Simulation summary

crystal	space group	system	theory	remark	result
gaseous Ni(CO)3(OH2)	-	name: aquatricarbonylnickel	binary-encounter-Bethe (BEB) theory on G0W0 levels//ωB97X-D3(BJ)	not checked against measurements	total electron-impact ionization cross section at 8 eV 0.0419 Å²; total electron-impact ionization cross section at 10 eV 0.558 Å²; total electron-impact ionization cross section at 12 eV 1.11 Å²; total electron-impact ionization cross section at 15 eV 1.91 Å²; total electron-impact ionization cross section at 20 eV 4.50 Å²; total electron-impact ionization cross section at 30 eV 9.16 Å²
B interstitial at the Σ5 (310)[001] symmetric tilt GB in fcc Cu	-	40-site bicrystal (narrowest width 3.6 Å, GBs 12 Å apart) with one B per 0.20 nm² of GB, stretched normal to the GB plane at 0 K with the lateral cell vectors frozen, strain defined with respect to the clean GB cell's length	r²SCAN	-	distance between the Cu-Cu neighbours that the load stretches most (at the highest stress) 4.12 Å; radius of the largest void, to the nearest nucleus (at the highest stress) 2.2 Å; largest lateral slip between neighbouring atoms (at the highest stress) 0.5 Å
ordered Mg<sub>0.75</sub>Cd<sub>0.25</sub>Te	P-43m	Co-for-Cd substitution, atomically ordered alloy	r2SCAN+rVV10 with HSE06 band edges	this method missed its lab check on levels	zero phonon line (hole capture at charge -1) 2.18 eV; relaxation energy (hole capture at charge -1) 0.19 eV; mean phonon energy (hole capture at charge -1) 30 meV; lower bound on the Huang Rhys factor (hole capture at charge -1) 6.2; classical barrier to nonradiative capture (hole capture at charge -1) 5.38 eV; emission width at 300 K (hole capture at charge -1) 0.24 eV
bare Re(0001) surface	-	ordered monolayer of the carboxylic acid C5H10O2 (R-COOH → RCOO* + ½ H2, R = butyl), Γ = 5.08 molecules nm⁻², 1/cell	r2SCAN+rVV10 on rev-vdW-DF2 geometries	not checked against measurements	reaction energy per molecule (from the uncoated surface and the gas, negative if favourable) -1.88 eV; work function of the uncoated surface 5.16 eV